| crystal | symmetry | system | method | remark | result |
|---|---|---|---|---|---|
| monoclinic HfO2 | P21/c | interstitial C, net spin 1 μB at charge -3 and 0 μB at charge -4, in a metastable form at charge -4 | r²SCAN | one charge is never the lowest (negative U); the same atoms are lower as another defect; the host also self-traps holes; such barriers missed their lab check, and real ones can be far lower | Marcus hole-capture barrier, q = -4 1.07 eV |
| oxygen vacancy in 5:1:6 amorphous In-Ga-Zn oxide (In:Ga:Zn cation ratio) | - | averaged over samples, EF at the CBM, relative to ½O₂ | DD-PBE0 | a learned potential made the glass; not checked against measurements | formation energy of the most stable site plus percolation barrier for migration, charge +2 3.62 eV |
| clean NiSi(010) surface (indexed in Pnma with b as the shortest axis) | - | F atom (in F3S; bonded to S; one of 3 alike) of reacted SF6 (split into F3S (on Ni) and 3 × F (on Si)), adsorbate coverage of 0.89 per nm² | RPBE ΔSCF on r2SCAN+rVV10 geometries | not checked against measurements; the thin slab distorts; the surface is metastable, as it has a lower form; other products may be lower | F 1s BE shift (after adding the work function of the surface without adsorbates, reference: F attached to S in SF₆ vapor) -3.70 eV |
| the reaction SiCl3N(CH3)2* → N(CH3)2* + SiCl3* on Si-terminated hexagonal MoSi2(10-11) | - | - | rev-vdW-DF2 | not checked against measurements | reaction energy for separately adsorbed reactants and products -0.51 eV |
| a free-standing (100) film of 6 cation layers cut from antipolar orthorhombic (Pbca) Hf0.5Zr0.5O2 | - | indexed on a 10.0 × 5.2 × 5.1 Å cell, Hf and Zr in alternate planes, with 1 H2O taken up on each face per 27 Å² cell | one-shot HSE06 on r2SCAN+rVV10 orbitals and geometries | not checked against measurements | relative energy ΔE taking the bulk m-phase (P21/c) and isolated H₂O at 0 K as zero 275.9 meV per cation; relative energy of the parent bulk polymorph, referenced to bulk monoclinic P21/c 54.8 meV per cation |
| a-InGaZnO₄ obtained at a quenching rate of 270 K ps⁻¹ | - | In atom (neighbours O at 2.04, 2.09 and 2.30 Å; nearest metal Zn at 3.12 Å; 2.88 Å from the defect) with the most spin in its sphere at an O vacancy holding one H (charge 0; as H on metal; the missing O was bonded to 1 In, 1 Ga and 2 Zn; nearest metals Ga at 1.9 Å, Zn at 2.4 Å, Zn at 2.5 Å, In at 2.9 Å and Ga at 3.4 Å) | LAK on r2SCAN geometries | not checked against measurements; a learned potential made the glass; the isotropic part lacks core polarization; this form is never the stable one in HSE06 | A_iso(¹¹⁵In) 6626 MHz; A_min(¹¹⁵In) (hyperfine principal value of smallest magnitude) 6513 MHz; ¹¹⁵In HFCC (intermediate-magnitude principal component) 6516 MHz; largest-magnitude eigenvalue of the In-115 hyperfine matrix 6849 MHz |
| SiCl₄ on 1 ML OH-capped 4H-SiC(0001) (one OH atop each top Si) | - | coverage 1.02 × 10¹⁴ cm⁻², molecular state | RPA@PBEsol//r2SCAN+rVV10 | not checked against measurements; an idealized termination | adsorption energy E_ads (negative = exothermic) -0.26 eV |
| dissociative electron attachment to gas-phase TiF₂(OH) yielding TiF(OH)⁻ + F | - | - | B2GP-PLYP-D3(BJ)//ωB97X-D3(BJ) | not checked against measurements; spin-contaminated | thermochemical threshold Eth(0 K) 5.69 eV |